crystal, space group, method, result
Pd17In4Se4, I4/m, r2SCAN, dNN(Pd–Se) 2.44 Å; Pd–Pd nearest-neighbor distance 2.73 Å; dNN(Pd–In) 2.80 Å
Al₄Nb₃Ti, Pmn2₁, r2SCAN, Al–Al nearest-neighbor distance 2.56 Å; dNN(Ti–Al) 2.60 Å; dNN(Nb–Al) 2.71 Å